The (001) surface of Mg2Cd5Sb2Te4 in C2/c was studied in r2SCAN+rVV10 (remark: perhaps lowered by a distortion), where its surface energy σ equals 0.45 J m-2.

Within r2SCAN+rVV10, LiBa4BiTe3 in Pbcm is found to have a net magnetization of 0.00 Bohr magnetons per atom.

Within DFT-r2SCAN, Li4CaMg2Si2N6 in C2/m is found to have a mass density of 2.82 g cm⁻³, an energy above the convex hull of competing phases of 53 meV atom⁻¹ and a cohesive energy of the solid of 4.37 eV atom⁻¹.

the (0001) BaGdO2 surface in R-3m was studied in DFT-r2SCAN, where its surface energy σ equals 0.39 J m-2.

Within DFT-r2SCAN, Li7CuAl8O16 in R-3m is found to have a self-trapping energy for holes of 1.23 eV and a hole polaron level depth (ε_pol − E_VBM) of 2.48 eV.

Within RPBE, the (001) Ni3PdAu2 surface in C2/m is found to have a RPBE E_ads(O2, molecular) of -0.09 eV.

Within r2SCAN+rVV10, CaSb2Te4 in R-3m is found to have a computed band gap of the free-standing monolayer of 1.19 eV.

Within r2SCAN+rVV10, InMo3SeS2 in Pm is found to have a B0 of 46 GPa.

Within DFT-r2SCAN, the (001) Pt3Pb3Bi4 surface in P4/m is found to have a surface energy σ of 0.50 J m-2.

Within DFT-r2SCAN, the (10-1) BaIrAs2 surface in P21/m is found to have a surface energy σ of 0.56 J m-2.

Within r2SCAN+rVV10, the (0001) CsTaWN4 surface in P63 (remark: may be polar) is found to have a surface energy σ of 1.61 J m-2.

Within DFT-HSE06, Ga4Al2O9 in C2/m is found to have a cell volume per atom of 10.1 Å³ per atom.

Within r2SCAN+D4, the (20-1) Si3SbAs2 surface in C2/m is found to have an E_vac − E_VBM of 5.25 eV.

Within r2SCAN+U, BaCu2O4 in P4/mbm is found to have a net magnetization of 0.00 Bohr magnetons per atom.

the (51-1) Fe8Ga surface in C2/m was studied in DFT-r2SCAN, where its surface energy σ equals 2.39 J m-2.

The (01-12) surface of K3Na3Bi7Te14 in R-3 was studied in r2SCAN+rVV10, where its WF equals 5.14 eV.

Within r2SCAN+rVV10, the (01-12) surface of Tl2Te in P-3m1 is found to have a surface energy σ of 0.30 J m-2.

Ca3CdZnAs2S2 in R-3m was studied in DFT-HSE06, where its computed direct band gap equals 1.52 eV and its bandgap calculated with spin–orbit coupling (SOC) equals 1.42 eV.

An interstitial helium atom in Zr5Ge3 in P63/mcm was studied in DFT-r2SCAN, where its binding energy of an extra helium atom to the host lattice equals -2.02 eV, its volume occupied by a single inserted He atom equals 4.7 Å³ and its change in total cell magnetisation on addition of one helium atom equals 0.00 μ_B.

PrNdF6 in Pmc21 was studied in DFT-r2SCAN (remark: 4f moments left out), where its net magnetization equals 0.00 Bohr magnetons per atom.

The (0001) surface of LiCuAl in P-3m1 was studied in DFT-r2SCAN, where its surface energy σ equals 0.84 J m-2.

Within DFT-PBEsol, the (10-11) surface of Ba2Cu2Te in R-3m is found to have a surface energy σ of 0.58 J m-2.

Within DFT-r2SCAN, the (102) Cs3W2Si2N8 surface in I-42d is found to have a WF of 4.07 eV.

Within DFT-r2SCAN, a neutral O vacancy in Sr2GeNbO6 in Fm-3m is found to have a change in total supercell magnetisation on introducing a vacancy of 6 μ_B.

Within DFT-r2SCAN, Zr2GaSi3 in Pmma is found to have a net magnetization of 0.00 Bohr magnetons per atom.

Within DFT-r2SCAN, CsSc6Ta6Ge3C6Cl6 in P-62m (remark: the magnetic order is undecided) is found to have a net magnetization of 0.05 Bohr magnetons per atom.

Within r2SCAN+rVV10, RuOs2Te6 in Pbca is found to have a B0 of 138 GPa.

BaSrSc6Ti2Os6Sb2 in P4/nmm was studied in DFT-r2SCAN, where its elongation of the equilibrium crystal shape equals 1, its flatness of the crystal's equilibrium form equals 8.34, its area fraction of the dominant facet family in the Wulff shape equals 82 %, its mean specific surface energy of the Wulff polyhedron equals 0.45 J m-2 and its sphericity (Wulff construction) equals 0.48.

Within DFT-r2SCAN, Fe2Co5Si in Pbam is found to have a net magnetization of 1.65 Bohr magnetons per atom.

the (100) Rh5Bi8 surface in P-1 was studied in r2SCAN+rVV10, where its surface energy σ equals 0.69 J m-2.

Within derived from HSE06, and from the study of doping limits (r2SCAN, against HSE06's band edges), AgZn6AlTe2S6 in Cm is found to have a Fermi energy range ΔEF between the two doping limits of 0.20 eV.

Within DFT-r2SCAN, the (112) Ru2AlGe2 surface in I4/mmm is found to have a WF of 5.01 eV.